First-principles data

crystal & space group & theory & remark & energy relative to the F$\bar{4}$3m phase [meV per atom] \\
\hline
InBi & Pmmn & LDA (VWN) & doubtful: it includes the strain energy of another functional's geometry & -55.78 \\
tetragonal Al1 In1 Sb2 & P$\bar{4}$m2 & DFT-PBEsol & - & -5.11 \\
hexagonal Li1 Na1 O1 & P6$_3$/mmc & DFT-PBEsol & doubtful: it includes the strain energy of another functional's geometry & -56.12 \\